DFT results

Formula & Case & Method & Remark & Energy of the solute at its most stable segregation site minus that at an interstitial site in bulk WSi2 [eV] \\
\hline
C interstitial segregant at the (114)[1-10] symmetrical tilt grain boundary in C11b-type WSi2 & one solute atom per 0.82 nm² & DFT-PBEsol & not checked against measurements & -2.81 \\
F interstitial at the coincidence interface between tetragonal WSi2(110) and Ta-terminated TaN(0001) (WC structure) & one solute atom per 0.71 nm², matched at 4:9 surface cells, rotated by 0.2°, TaN strained by 3.1% and 2.3% & RPBE & not checked against measurements; an idealized interface, with no sites tried inside the TaN & -4.06 \\